First-principles data

1. Ni substituting for Cu at the (112)[1-10] symmetric tilt grain boundary in θ-CuAl2, one solute atom per 0.83 nm²: PBEsol (remark: not checked against measurements) minimum segregation energy over all sites, relative to a substitutional site in bulk CuAl₂ (negative if bound) -0.28 eV
2. SiO₂ (amorphous, surface OH: 4.1 nm⁻²), band of the twist of CH2 bonded to C and N (mixed with the twist of CH2 bonded to two C; rock of CH2 bonded to C and N; the lower in wavenumber of 2 such; one mode per cell) at the reacting site after the step O-H* + SiMe3(NC4H8) → O-SiMe2(NC4H8)* + CH4, 1.5 nm² cell: rev-vdW-DF2 (remark: not checked against measurements; one small patch, and a learned potential made the glass; the product may have lower forms) surface-normal component of the infrared intensity per cell 2.1 km/mol
3. GaSb (F-43m) with Be on 6.25% of the Ga sites (1.1×10²¹ cm⁻³), periodic array of neutral dopants, at the undoped r2SCAN+rVV10 lattice, no spin-orbit coupling: r2SCAN (remark: the same calculation in HSE06 missed its lab check) calculated hole-induced band gap change in the pristine host (jellium model, equal carrier density) 0.001 eV, absorption-edge upshift ΔE (undoped host + jellium, same hole concentration p) 0.710 eV, optical effective mass of the undoped host with the same number of holes in a jellium background 0.350 m0, unscreened plasmon energy of the undoped host at matched hole density in a homogeneous neutralizing background 2.08 eV
4. Si(100)-(2×1) with one NH₂ and one H coadsorbed on each dimer in a non-alternating arrangement along the row, O atom (in C5H2F6O2; bonded to H and C; accepting an H bond from N, donating an H bond to O) of reacted hexafluoroacetylacetone (enol) (inserted into a surface Si-Si bond), coverage 0.85 per nm²: PBEsol ΔSCF on r2SCAN+rVV10 geometries (remark: not checked against measurements; other products may be lower) O 1s CLS relative to the O bonded to H and C in gas-phase hexafluoroacetylacetone (Hhfac) -2.54 eV
5. W (Im-3m), randomly placed S atoms on W sites, 6.0 per 100 lattice sites, atoms at rest, averaged over directions: PBEsol + Kubo-Greenwood (remark: spin-orbit coupling, which is left out, would probably raise it; not fully relaxed) electrical resistivity in the T → 0 limit 67.7 uOhm cm, ρ_res/c (c = defect concentration) 11 μΩ cm per % of sites
6. Rh(acac)(CO)₂* → Rh(CH₃C(O)CHC(CH₂)O)(CO)₂* + H* on Rh(211) with an Al precoverage of 5.6 per nm², 1.78 nm² cell, acac: acetylacetonate: optB88-vdW//rev-vdW-DF2 (remark: the same calculation in rev-vdW-DF2 missed its lab check on clean surfaces' barriers) transition-state energy referenced to the vapour-phase reactant -4.29 eV
7. amorphous In-Ga-Zn-O (In:Ga:Zn = 2:1:2), O atom (neighbours Ga at 1.93 Å (which has 5 O), Zn at 2.00 Å (4 O), In at 2.10 Å (5 O)), defect-free, quenched sample 7, 1 eV broadening, energy scale calibrated to ZnO's measured peak: LAK with a full core hole on r2SCAN geometries (remark: such values missed their lab check; a learned potential made the glass) oxygen K-edge XAS onset (0.25 Mb cross-section threshold) 531.69 eV, intensity-weighted mean energy of the O K-edge absorption (528–548 eV) 538.65 eV, location of the 1st of 3 maxima in the O K-edge absorption cross-section 534.1 eV, E_peak (O K-edge XAS, 2nd of 3 peaks) 538.1 eV, energy of the 3rd of 3 peaks in the O K-edge XAS spectrum 540.5 eV
8. shorted capacitor of tetragonal (P4mm) BaTiO3 (001) on SrO-ended SrRuO3(001) and under TiN(001), 17 cation planes thick, ending in TiO2, cubic perovskite SrRuO3 and rock-salt TiN strained to fit the film, abrupt single-domain model, polarized away from the top interface, reached by spontaneous reversal from the opposite polarity, planes counted from the interface that the polarization points away from: r2SCAN+rVV10 (remark: not checked against measurements; the top electrode is strained by up to 6.1%) out-of-plane component of the cation–anion relative polar displacement for cation layer 7 0.15 Å, out-of-plane component of the cation–anion relative polar displacement for cation layer 8 0.13 Å, out-of-plane component of the cation–anion relative polar displacement for cation layer 9 0.14 Å, out-of-plane component of the cation–anion relative polar displacement for cation layer 10 0.13 Å, out-of-plane component of the cation–anion relative polar displacement for cation layer 11 0.14 Å, out-of-plane component of the cation–anion relative polar displacement for cation layer 12 0.13 Å